[ωB97M-V//ωB97X-D3(BJ)] the gas-phase dissociation Hf(CH2SiMe3)Cl3 → HfCl3 + CH2SiMe3 (remark: not checked against measurements): bond dissociation energy at 0 K = 3.59 eV
[CCSD(T)//ωB97X-D3(BJ)] gaseous PdCp, name: (cyclopentadienyl)palladium (remark: not checked against measurements): anion vertical detachment energy (the anion is rearranged) = 1.79 eV
[DFT-r2SCAN] PtCd (P4/mmm): lattice constant a = 2.9768 Å, lattice constant c = 3.8414 Å
[r²SCAN on PBEsol geometries] Al (aluminum) (#225), randomly distributed H interstitials, c = 2.9/100 per lattice site: rough share of the projected density of states at the Fermi level (on Al) = 100 %, rough share of the projected density of states at the Fermi level (on H) = 0.0 %
[r²SCAN+rVV10//rev-vdW-DF2] Si-terminated TiSi(210) (unit cell with b < c < a) with an adsorbed layer of CHC, slab cell with a surface area of 0.97 nm² (remark: not checked against measurements): mean formation energy per adsorbate (1.0 per nm², against CH4(g) and H2(g)) = 3.11 eV, mean formation energy per adsorbate (2.1 per nm², against CH4(g) and H2(g)) = 3.11 eV, mean formation energy per adsorbate (3.1 per nm², against CH4(g) and H2(g)) = 3.10 eV, mean formation energy per adsorbate (4.1 per nm², against CH4(g) and H2(g)) = 3.11 eV
[PBEsol ΔSCF on r²SCAN+rVV10 geometries] Mo(110)-(2×1) with 0.5 ML of O in threefold hollow sites, surface O atom (bonded to 3 Mo, and to Ga of the adsorbate; 0.1 Å above the adsorbate-free surface's top heavy atom) beside intact adsorbed GaEt3, adsorbed at a surface density of 0.89 × 10¹⁴ per cm² (remark: its lab check passed, but had no case like this; at best metastable, as a reacted form is lower): core-level O 1s binding energy (from the Fermi level, calibrated to one measured line) = 530.74 eV
[r²SCAN+rVV10//rev-vdW-DF2] BH adsorbed on Ru(101̄5), slab cell with a surface area of 1.35 nm²: mean formation energy per adsorbate (0.7 per nm², against BH3(g) and H2(g)) = -2.47 eV, mean formation energy per adsorbate (3.0 per nm², against BH3(g) and H2(g)) = -2.33 eV, mean formation energy per adsorbate (5.9 per nm², against BH3(g) and H2(g)) = -2.25 eV, mean formation energy per adsorbate (11.8 per nm², against BH3(g) and H2(g)) = -2.08 eV, mean formation energy per adsorbate (14.8 per nm², against BH3(g) and H2(g)) = -2.03 eV, mean formation energy per adsorbate (17.7 per nm², against BH3(g) and H2(g)) = -1.95 eV
[DFT-r2SCAN] α-quartz silica, Pt on the Si site, most stable geometry for each charge state (remark: the spin is unsure; the supercell may bias an open shell's anisotropy; not checked against measurements): lowest principal value of the elastic dipole (positive if it expands the crystal) (charge +1, Fermi level at the valence band top) = -5.5 eV, middle principal value of the elastic dipole (positive if it expands the crystal) (charge +1, Fermi level at the valence band top) = 0.7 eV, highest principal value of the elastic dipole (positive if it expands the crystal) (charge +1, Fermi level at the valence band top) = 7.9 eV